* hexagonal Hf6NiGe2 in P-62m, +1% [0001] uniaxial strain, lateral dimensions fixed: PBEsol density of states within about 0.2 eV of the Fermi energy 0.932 states/eV per atom, strain energy Es 1.082 meV per atom, uniaxial stress (+ tensile, − compressive) 1.731 GPa
* orthorhombic V5Si in Cmmm: PBEsol B0 204 GPa
* rhombohedral KAsTe2 in R3m: PBEsol average volume per atom 31.3 Å³ per atom
* tetragonal LaGaAsF in P4/nmm: HSE06 calculated band-gap energy 0.00 eV
* SnGe3Se8 in P-4: PBEsol (remark: without LO-TO splitting) ω_max(Γ) 304 cm^-1
* cubic ScPdNiIn in F-43m: MACE-MPA-0 (machine-learned potential) polycrystalline shear modulus in the Voigt-Reuss-Hill approximation 36.23 GPa, Young's modulus E in the Hill approximation 97.67 GPa, c11 129.1 GPa, c12 95.82 GPa, c44 60.59 GPa, VRH Poisson's ratio 0.348
* monoclinic MgZn2CdTeSSe2 in Pm: r²SCAN50+SOC average volume per atom 25.4 Å³ per atom
* orthorhombic BaO4IBr in Aea2: r2SCAN orientationally averaged electronic relative permittivity εr,∞ 3.471, n∞ (orientational average) 1.863